Simulation summary

| compound | system | functional | change in entropy from reactants to products at 298 K and 1 bar [J/(mol K)] | ΣZPE(products) − ΣZPE(reactants) [kJ mol⁻¹] |
|---|---|---|---|---|
| bimolecular gas-phase exchange NbF5 + SiH2Cl2 → NbClF4 + SiH2ClF | - | ωB97X-D3(BJ) | 12.8 | 0.8 |
| gas-phase silylation reaction CuCl + Si2H6 → Cu(SiH3) + SiH3Cl | - | ωB97X-D3(BJ) | 4.9 | 1.3 |
| gas-phase reaction C6H5NH2 + cyclo[OSiH2OSiH2OSiH2OSiH2] → C6H5NHSiH2OSiH2OSiH2OSiH2OH | second reactant: a molecular model of a siloxane ring of four Si; surface modeled: silica | ωB97X-D3(BJ) | -171.4 | 1.8 |
| the gas-phase ligand exchange Co(CH2CHCH2)(CO)3 + Si2H6 → CoH(CO)3 + CH2CHCH2SiH2SiH3 | - | ωB97X-D3(BJ) | 43.9 | -4.8 |
| gas-phase oxidative addition of N2H4 to PtCl2(CO)2 to form Pt(NH2)2Cl2(CO)2 | - | ωB97X-D3(BJ) | -165.7 | -2.3 |
| the gas-phase silylation ScBr3 + SiH2Cl2 → Sc(SiHCl2)Br2 + HBr | - | ωB97X-D3(BJ) | -2.6 | -7.9 |
| the gas-phase insertion MoCl5 + SiF2 → Mo(SiClF2)Cl4 | - | ωB97X-D3(BJ) | -172.1 | 7.9 |
| gas-phase reaction HfI4 + Si(OH)(OSiH3)3 → Hf(OSi(OSiH3)3)I3 + HI | second reactant: a molecular model of a lone silanol; surface modeled: silica | ωB97X-D3(BJ) | -43.4 | -10.6 |